{"formula": "ZnErRbSe3", "sg": "Cmcm", "case": "antimony-for-selenium substitution", "xc": "the study of a defect (r²SCAN+rVV10, against HSE06's band edges, with one trapped carrier's self-interaction removed)", "defect formation energy (DFE) with EF at the center of the band gap, under defect-favoring growth conditions [eV]": 1.12}